Compound	Symmetry	System	Method	Remark	Result
AuAl2	-	(311) thin film, approximately 13 Å thick, with In on the outermost Al sites	HSE06	-	computed VBM–CBM gap 0.00 eV
Ba2Bi2O7	Imma	Cs substituting for Ba (site 2 of 2), 1 in 8	r2SCAN	-	lattice constant a 8.003 Å; cell length b 11.12 Å; unit cell dimension c 8.215 Å; doped-site bond distance d_avg, averaged over the 8 nearest neighbours 3.015 Å; per-atom volume change ΔV/V0 1.099 %
tetragonal TaNb8	I4/mmm	-	HSE06	doubtful: it includes the strain energy of another functional's geometry	formation energy from the elements 0.00 eV per atom
Ba2Al	C2/m	(010) surface, 6.8 Å film	PBEsol	-	density of states within about 0.2 eV of the Fermi energy 1.331 states/eV per atom
hexagonal Co2Ni2InSb	P-6m2	-	r2SCAN	not the ground state	density of states within about 0.2 eV of the Fermi energy 0.466 states/eV per atom; spin polarisation near the Fermi level -39.43 %; largest local magnetic moment (spin contribution) 1.644 μ_B
cubic CoGaSn	F-43m	aluminum atom occupying a gallium lattice site, site fraction 1/8	r2SCAN	-	ΔE_sub -0.30 eV
monoclinic HgZn2S3	P2_1	-	r2SCAN+D3(BJ)	-	electron band mass 0.16 m_0
ErAl3B4O12	R32	-	TASK	-	largest local magnetic moment (spin contribution) 2.881 μ_B
tetragonal RbSrSb	P4/nmm	-	PBEsol	-	formation energy from the elements -0.76 eV per atom
orthorhombic LiCaSb	Pnma	(001) surface plane, 8.2-Å-thick slab	HSE12	-	computed Eg (direct) 1.523 eV
monoclinic Be2HgZnSe4	Cm	(010) surface plane, 9.7-Å-thick slab	r2SCAN	-	ionization energy 5.84 eV
cubic CaCuBi	F-43m	(110) surface plane, 9.3-Å-thick slab	SOGGA	-	density of states within about 0.2 eV of the Fermi energy 0.136 states/eV per atom
orthorhombic BaSrZnP2	Cmc2_1	(110) surface plane, 8.2-Å-thick slab	PBEsol	-	electron affinity (EA) 1.66 eV
tetragonal Cu3SbSe4	I-42m	rhodium atom occupying an antimony lattice site, site fraction 1/4	r2SCAN+SOC	-	density of states within about 0.4 eV of the Fermi energy 0.363 states/eV per atom
tetragonal CdSn3Se4	P4/mmm	(110) surface plane, 8.8-Å-thick slab	r2SCAN	-	average nearest-neighbour interatomic distance 2.827 Å; z_max − z_min of the slab's atomic positions 5.932 Å; minimum interatomic distance 2.716 Å
orthorhombic Ga3AlP3Sb	Amm2	tin atom occupying an aluminum lattice site, site fraction 1/4	r2SCAN	-	lattice constant a 4.004 Å; cell length b 8.068 Å; unit cell dimension c 11.32 Å; doped-site bond distance d_avg, averaged over the 4 nearest neighbours 2.605 Å; per-atom volume change ΔV/V0 2.072 %